DFT results

Al3BN4, sheet; PBE+D3(BJ) (remark: doubtful: it includes the strain energy of another functional's geometry); formation energy -0.72 eV/atom
GeSb$_{2}$Se$_{4}$ (R3m); PET-OMat-S (machine-learned potential) (remark: doubtful: it includes the strain energy of another functional's geometry); formation energy -0.23 eV/atom
BiSbSe$_{3}$, two-dimensional crystal; DFT-PBE; formation energy -0.32 eV/atom
WAlN$_{2}$ (Cm); AM05 (remark: doubtful: it includes the strain energy of another functional's geometry); formation energy -0.73 eV/atom
TiPdSi2 (Pmn21); vdW-DF (remark: doubtful: it includes the strain energy of another functional's geometry); formation energy -0.32 eV/atom
ordered In$_{0.4}$Al$_{0.4}$Ga$_{0.2}$As$_{0.8}$Sb$_{0.2}$ (Cm); DFT-r2SCAN; formation energy -0.42 eV/atom
Hf$_{2}$Ag (I4/mmm); DFT-PBE; formation energy -0.12 eV/atom
ordered GeSe$_{0.75}$S$_{0.25}$ (R3m); rev-vdW-DF2; formation energy -0.28 eV/atom